DFT results

Calculations on the reaction Ru(tmm)(CO)3 → Ru(tmm)(CO)2* + CO* (Ru(tmm)(CO)3 = tricarbonyl(trimethylenemethane)ruthenium) at a full inhibitor layer of 1,3-diisopropylimidazol-2-ylidene (bound by IiPr → C9H15N2* + ½ H2; 1.9 per nm²) on bare Ru(0001) (1.57 nm² cell) with optB88-vdW//r2SCAN+rVV10 (remark: not checked against measurements; a spectator ligand has slipped on or left its metal; the inhibitors move aside, over an unknown barrier) yield a final-state energy with products adsorbed, relative to reactants at infinite separation of 0.28 eV.
With r2SCAN+rVV10, we obtain for the reaction HfCp(NMe2)3 → Hf(C5H5)(NMe2)2* + NMe2* (HfCp(NMe2)3 = (cyclopentadienyl)tris(dimethylamido)hafnium) at a full inhibitor layer of butanoic acid (bound by nPrCOOH → C4H7O2* + ½ H2; 6.1 per nm²) on bare (111) face of copper (1.48 nm² cell) (remark: not checked against measurements; a structure isn't fully relaxed; a surface atom is drawn up, over an unknown barrier; from a constrained structure, not a true saddle; its electronic state is in doubt) a ΔE‡ relative to the separated reactants of 3.26 eV, an E$_{TS}$ − E$_{IS}$, with the adsorbed state as initial state (IS) of 3.81 eV and a ΔE$_{TS}$ = E$_{TS}$(with inhibitor) − E$_{TS}$(without inhibitor), best site on each surface of 4.03 eV.
Calculations on the reaction O-H* + Ir(MeCp)(chd) → O-Ir(chd)* + MeCpH (Ir(MeCp)(chd) = (1,3-cyclohexadiene)(methylcyclopentadienyl)iridium) at a full inhibitor layer of (dimethylamino)trimethylsilane (bound by SiMe3(NMe2) + H* → SiC3H9* + C2H7N; 2.8 per nm²), less one molecule per cell, on amorphous SiO$_{2}$ film surface with an areal OH density of 4.1/nm² (1.45 nm² cell) with r2SCAN+rVV10 (remark: one patch of a glass that a learned potential made; the slab has a lower form) yield a length of the reacting H–C bond in the transition-state structure of 1.34 Å, a length of the reacting Ir–O bond in the transition-state structure of 2.19 Å, a length of the reacting O–H bond in the transition-state structure of 1.29 Å, a r$_{TS}$(Ir–C), shortest of 5 reacting contacts of 2.29 Å and a longest of the 5 reacting Ir–C distances at the transition state of 3.17 Å.
With transition-state theory on rev-vdW-DF2//r2SCAN+rVV10, we obtain for MoO2Cl2 adsorbed on ($\bar{1}$11) facet of monoclinic HfO$_{2}$ bearing 2.3 terminal and 6.9 bridging chlorine atoms per square nanometer (1.31 nm² cell, gas at 10 Pa) (remark: not checked against measurements; includes the strain of a crowded layer) a common logarithm of the fraction of sites occupied by the intact molecule at equilibrium at 250 °C, disregarding reactions of -9.8.
Calculations on the reaction CH3O3S* → CH3O2S* + O* at a full inhibitor layer of methanesulfonic acid (bound by MeSO3H → CH3SO3* + ½ H2; 5.6 per nm²) on clean (100) surface of TiN (1.78 nm² cell) with r2SCAN+rVV10 yield a S–O separation at the saddle point for the bond that breaks of 2.25 Å, a lower bound on the saddle-point imaginary frequency of 237 1/cm and a ZPE contribution to the barrier height of -0.09 eV.
Calculations on the reaction Ru(cymene)(chd·H)* + H2 → Ru(chd·H)(H2)* + cymene on β-Si3N4(0001) with 6.0 OH and 6.0 NH per nm², carrying the product of O-H* + Ru(cymene)(chd) → O-Ru(cymene)(chd·H)* (1.50 nm² cell, gas at 10 Pa) with transition-state theory on optB88-vdW//r2SCAN+rVV10 (remark: not checked against measurements; a lower path may exist; from a constrained structure, not a true saddle; the slab has a lower form; with estimated vibrations) yield a log10 of the net rate per site in s⁻¹ at 150 °C, ignoring competing reactions of -12.0, a log10 of the net rate per site in s⁻¹ at 250 °C, ignoring competing reactions of -8.8, a log10 of the net rate per site in s⁻¹ at 350 °C, ignoring competing reactions of -6.5 and a log10 of the net rate per site in s⁻¹ at 450 °C, ignoring competing reactions of -4.9.
Calculations on the reaction SiMe2(tBu)(NMe2) → SiMe2(tBu)* + NMe2* (SiMe2(tBu)(NMe2) = (tert-butyl)(dimethylamino)dimethylsilane) on bare (110) face of tungsten (1.13 nm² cell) with r2SCAN+rVV10 (remark: this method missed its lab check on barriers) yield an E$_{TS}$ − E$_{IS}$, with the adsorbed state as initial state (IS) of 0.74 eV and a ΔE‡ relative to the separated reactants of -0.51 eV.